Computed values

| Formula | Case | Method | Remark | Result |
|---|---|---|---|---|
| hydroxylated monoclinic ZrO2(-111) facet bearing 4.5 bridging OH groups per square nanometer | reaction Hacac → acac* + H* (by O-H scission; Hacac = acetylacetone (enol)), A = 1.33 nm² per cell | ωB97M-V//r2SCAN+rVV10 | r2SCAN+rVV10 missed its lab check on barriers; a lower path may exist | reaction barrier from the adsorbed state 0.14 eV; TS energy relative to separated reactants -1.20 eV |
| monoclinic HfO2(001) ALD starting surface with 7.6 bridging hydroxyls (OH) per nm² | reaction O-Hf(C5H5)(NMe2)2* + H2O → O-Hf(C5H5)(NMe2)(OH)* + HNMe2 (co-reactant's ligand exchange; following O-H* + HfCp(NMe2)3 → O-Hf(C5H5)(NMe2)2* + HNMe2; the grafted Hf is bonded to two O and one OH of the surface), A = 1.06 nm² per surface cell | rev-vdW-DF2//r2SCAN+rVV10 | r2SCAN+rVV10 missed its lab check on barriers; a higher saddle may lie on the way; the barrier may be largely the molecule's release from another site | energy barrier measured from the adsorbed state 0.87 eV; transition state energy with respect to the isolated reactants 0.05 eV; reverse barrier height with respect to the products in their adsorbed state 1.19 eV; ΔE‡_overall, largest rise from any state to a subsequent one, desorption step included 0.87 eV |
| otherwise chlorine-covered silicon (001)-(2×1) surface | reaction SiH2Cl2(g) → SiHCl2* + H* (dissociative adsorption) at the two atoms of one dimer (bare Si and bare Si), A = 2.36 nm² per surface cell | r2SCAN+rVV10 | this method missed its lab check on barriers | energy barrier measured from the adsorbed state 0.34 eV; transition state energy with respect to the isolated reactants -0.30 eV; reverse activation barrier E_a(rev) 2.02 eV; overall energy barrier (largest rise from any state to a later one) 0.34 eV |
| a-Al2O3 with a surface OH coverage of 7.2 per nm² | reaction Si3H8 → SiH(SiH3)2* + H*, A = 1.11 nm² per cell | r2SCAN+rVV10 | this method missed its lab check on barriers; a higher saddle may lie on the way; includes a surface proton's move; one patch of a glass that a learned potential made; the slab has a lower form | reaction barrier from the adsorbed state 1.48 eV |
| H/Si0.5Ge0.5(100)-(2×1) with 1 H on every dimer atom | reaction Si-H* + Ti(OiPr)4 → Si-Ti(OiPr)3* + iPrOH (ligand exchange on a hydrogen-ended surface), A = 1.22 nm² per surface cell | ωB97M-V//r2SCAN+rVV10 | not checked against measurements; crowded by its periodic images; one random arrangement of the alloy | energy barrier measured from the adsorbed state 1.40 eV; transition state energy with respect to the isolated reactants 0.43 eV; reverse barrier height with respect to the products in their adsorbed state 0.56 eV |
| clean Rh(111) slab | etch step NF3(g) → 2 F (each on 2 Rh) + F (on 3 Rh) + N (on 3 Rh) (NF3 breaking its N-F bond), surface area of 0.99 nm² per cell | r2SCAN+rVV10 | not checked against measurements; r2SCAN+rVV10's magnetism here may be an artefact | energy barrier from the adsorbed state 0.05 eV; TS energy relative to separated reactants -0.55 eV; barrier height for the reverse reaction 6.44 eV; overall barrier (largest rise from any state to a later one) 0.05 eV |
| 4H-SiC(000-1) with single-bilayer steps and hydrogen passivation everywhere but the reaction site | reaction CH3* → CH2* + H* (decomposition of an adsorbed fragment; the group's H moves to a surface Si atom that is two bonds from its site) at two neighbouring atoms of a step's edge (Si-CH3 and bare Si), A = 2.62 nm² per surface cell | ωB97M-V//r2SCAN+rVV10 | r2SCAN+rVV10 missed its lab check on barriers | activation energy barrier (E_a) 1.52 eV; reverse activation barrier E_a(rev) 1.11 eV |
| clean strained Si(001)-(2×1), ε_∥ = −3.0% | reaction Sb (adatom) + Si (top layer) → Sb (top layer) + Si (adatom) (an adatom's exchange into the top layer), A = 2.22 nm² per surface cell | RPBE//r2SCAN+rVV10 | not checked against measurements | activation energy barrier (E_a) 1.04 eV; reverse activation barrier E_a(rev) 1.17 eV |